DFT results

compound & functional & remark & rate per path of hopping in the easiest direction (25 °C) [s⁻¹] & rate per path of hopping in the easiest direction (100 °C) [s⁻¹] & rate per path of hopping in the easiest direction (250 °C) [s⁻¹] & rate per path of hopping in the easiest direction (400 °C) [s⁻¹] \\
\hline
one adsorbed Sb atom on an Cu(100) substrate & transition-state theory on r²SCAN+rVV10 & this method missed its lab check on barriers & 4.8 & 1100 & 530000 & 1.6e+07 \\